Simulation summary

## Ru(dmbd)(CO)2* on a-TiO2 (4.1 OH per nm²), formed via Ru(dmbd)(CO)3 → Ru(dmbd)(CO)2* + CO, reaction Ru(dmbd)(CO)2* + H2 → Ru(dmbd)(CO)(H2)* + CO, 1.46 nm² of surface per supercell
r2SCAN+rVV10 results
remark: one patch of a glass that a learned potential made
length of the new Ru-H bond in the product: 1.82 Å